Computed values

DD-PBE0 on HSE06 geometries run on diamond cubic Si (space group Fd-3m), As on Si's site next to interstitial C, charge 0, spin 1/2, about Cs symmetry, nucleus: Si with 4 Si at 2.32 to 2.36 Å, 3.32 Å from the atom with the most spin, mean of 2 alike (remark: sensitive to the k-mesh; the isotropic part lacks core polarization) finished: ²⁹Si a_iso = -26.4 MHz, ²⁹Si anisotropic hyperfine parameter b (with A∥ = a + 2b) = -4.80 MHz